DFT results

Calculations on Al diffusing by the vacancy mechanism in N3 Nb4 (I4/mmm) (replacing niobium, with a niobium-site vacancy as its partner) with optB86b-vdW on r2SCAN geometries (remark: not checked against measurements) yield a solute–vacancy binding energy (positive = attractive) of 0.15 eV. Calculations on Ni diffusing by the vacancy mechanism in tantalum heminitride (P-31m) (replacing tantalum, with a tantalum-site vacancy as its partner) with r²SCAN (remark: not checked against measurements) yield a solute–vacancy binding energy (positive = attractive) of 0.34 eV. Calculations on Co diffusing by the vacancy mechanism in nickel monosilicide (Pnma) (Si-site species + V_Si pair, cell setting with b < a < c) with r²SCAN (remark: not checked against measurements) yield a solute–vacancy binding energy (positive = attractive) of -0.21 eV. With PBEsol on r2SCAN geometries, we obtain for Mn diffusing by the vacancy mechanism in tantalum disilicide (P6222) (replacing tantalum, with a tantalum-site vacancy as its partner) (remark: not checked against measurements) a solute–vacancy binding energy (positive = attractive) of 0.30 eV. With PBEsol on r2SCAN geometries, we obtain for Ni migration by the vacancy mechanism in W2C (P-31m) (on W's site, paired with a vacancy of W) (remark: not checked against measurements) a solute–vacancy binding energy (positive = attractive) of 0.26 eV. With RPBE on r2SCAN geometries, we obtain for Co migration by the vacancy mechanism in V2AlC (P63/mmc) (on Al's site, paired with a vacancy of Al) (remark: not checked against measurements) a solute–vacancy binding energy (positive = attractive) of -0.07 eV. With RPBE on r2SCAN geometries, we obtain for W diffusing by the vacancy mechanism in pentatitanium trisilicide (P63/mcm) (replacing titanium, with a titanium-site vacancy as its partner) (remark: not checked against measurements) a solute–vacancy binding energy (positive = attractive) of 0.05 eV. Calculations on Rh diffusing by the vacancy mechanism in nickel monoaluminide (Pm-3m) (replacing aluminum, with an aluminum-site vacancy as its partner) with r²SCAN (remark: not checked against measurements; a lower, disordered structure isn't counted) yield a solute–vacancy binding energy (positive = attractive) of 0.31 eV. With optB86b-vdW on r2SCAN geometries, we obtain for Cu diffusing by the vacancy mechanism in titanium trialuminide (I4/mmm) (replacing aluminum, with an aluminum-site vacancy as its partner) (remark: not checked against measurements; the host rearranges differently round the pair and the lone vacancy) a solute–vacancy binding energy (positive = attractive) of 0.28 eV. With RPBE on r2SCAN geometries, we obtain for Zn diffusing by the vacancy mechanism in titanium disilicide (Fddd) (substitutional on the Si site, paired with V_Si, lattice parameters a < b < c) (remark: not checked against measurements) a solute–vacancy binding energy (positive = attractive) of 0.20 eV. With RPBE on r2SCAN geometries, we obtain for Zn diffusing by the vacancy mechanism in zirconium mononitride (Fm-3m) (replacing nitrogen, with a nitrogen-site vacancy as its partner) (remark: not checked against measurements) a solute–vacancy binding energy (positive = attractive) of 0.15 eV. With RPBE on r2SCAN geometries, we obtain for W diffusing by the vacancy mechanism in titanium silicocarbide (P63/mmc) (replacing silicon, with a silicon-site vacancy as its partner) (remark: not checked against measurements) a solute–vacancy binding energy (positive = attractive) of -0.03 eV. With optB86b-vdW on r2SCAN geometries, we obtain for Ni migration by the vacancy mechanism in ZrB2 (P6/mmm) (on Zr's site, paired with a vacancy of Zr) (remark: not checked against measurements; may not be converged with the cell's size) a solute–vacancy binding energy (positive = attractive) of -0.09 eV. With PBEsol on r2SCAN geometries, we obtain for Cu migration by the vacancy mechanism in RuAl (Pm-3m) (on Al's site, paired with a vacancy of Al) (remark: not checked against measurements; a structure wasn't relaxed in its final electronic state; the vacancy wasn't relaxed in its final electronic state) a solute–vacancy binding energy (positive = attractive) of 0.19 eV. Calculations on Co diffusing by the vacancy mechanism in Ru1 Ti1 (Pm-3m) (replacing ruthenium, with a ruthenium-site vacancy as its partner) with r²SCAN (remark: not checked against measurements) yield a solute–vacancy binding energy (positive = attractive) of -0.01 eV. With optB86b-vdW on r2SCAN geometries, we obtain for Ru diffusing by the vacancy mechanism in scandium trialuminide (Pm-3m) (replacing aluminum, with an aluminum-site vacancy as its partner) (remark: not checked against measurements) a solute–vacancy binding energy (positive = attractive) of -0.05 eV.